HISS gives Li at the Hf position in monoclinic hafnium(IV) oxide (total magnetic moment 3 μB for q = +2 and 2 μB for q = +1) (remark: the same atoms are lower as another defect; the spin is unsure; the host itself traps this carrier about as well; this method missed its lab check) a (2+/+) charge transition level above the VBM of 0.75 eV and a (2+/+) charge transition level below the CBM of 5.82 eV.
r2SCAN predicts that O at the C position in 3C-carborundum (#216) (global-minimum configuration found for each charge state) (remark: one charge would lose its carrier to a band; not checked against measurements) has a (+/0) charge transition level above the VBM of 1.87 eV, a shift per unit pressure of the (+1/0) defect level measured from the valence band edge, E_T − E_V of 9 meV/GPa and a pressure coefficient of E_C − ε(+1/0) of -12 meV/GPa.